DFT results

When [TiO(C2H3O2)2(OH)2]2- in aqueous media (distorted octahedral, singlet, ligand bound by 3 carboxyl O; ligand, in any protonation state: acetate) is calculated with ωB97M-V/SMD//B3LYP-D4 with no outer waters, the IAO charge on Ti is 1.33 e, the mean intrinsic atomic orbital charge per acetate ligand is -0.71 e, the IAO group charge averaged over the hydroxide ligands is -0.55 e, the IAO charge q(O) of the oxo group is -0.82 e and the IAO partial charge of the most positively charged hydrogen atom is 0.375 e.
We ran ωB97M-V/SMD//B3LYP-D4 with no outer waters on [Ti(C6H5O)(OH)(H2O)4]²⁺(aq) (octahedral, singlet, ligand bound by 1 phenolic O; ligand, in any protonation state: phenolate) and found that its IAO charge on Ti is 1.53 e, its intrinsic atomic orbital charge on the phenolate ligand is -0.20 e, its average IAO charge per water ligand is 0.23 e, its IAO charge on the hydroxide ligand is -0.24 e and its IAO partial charge of the most positively charged hydrogen atom is 0.457 e.
When aqueous [Ti(C6H13NO3)(OH)2] (distorted octahedral, singlet, ligand bound by 2 alcohol O, 1 alcohol OH and 1 amine N, protonated at coordinated alcohol O; ligand, in any protonation state: triethanolamine) is calculated with ωB97M-V/SMD//B3LYP-D4 with no outer waters, the IAO charge on Ti is 1.41 e, the intrinsic atomic orbital charge on the triethanolamine ligand is -0.54 e, the IAO group charge averaged over the hydroxide ligands is -0.44 e and the IAO partial charge of the most positively charged hydrogen atom is 0.416 e.